Within r2SCAN, the (121) surface of orthorhombic ZnSnN2 in Pna21 (remark: may be polar) is found to have a surface energy of 1.71 J/m^2.
Within r2SCAN, the (101) orthorhombic TlAuSe surface in Cmcm, orthorhombic (remark: perhaps lowered by a distortion) is found to have a surface energy of 0.20 J/m^2.